First-principles data

Within r2SCAN, Sr2Rh4IrSn3 (P-4m2) is found to have a colour CIELAB (L*) of 77, a colour CIELAB (a*) of 2, a colour CIELAB (b*) of 4 and a colour CIELAB (C*) of 5.

Mg₃RhAl₃Si₂ (P6̄2m, no. 189) was studied in r2SCAN, where its colour CIELAB (L*) equals 78, its colour CIELAB (a*) equals 2, its colour CIELAB (b*) equals 3 and its colour CIELAB (C*) equals 4.

NbW₂Mo (Fm3̄m, no. 225) was studied in r2SCAN, where its colour CIELAB (L*) equals 80, its colour CIELAB (a*) equals 2, its colour CIELAB (b*) equals 2 and its colour CIELAB (C*) equals 2.

Within r2SCAN, Mg₃Pt₁₂In (P4/mmm, no. 123) is found to have a colour CIELAB (L*) of 86, a colour CIELAB (a*) of -3, a colour CIELAB (b*) of 1 and a colour CIELAB (C*) of 4.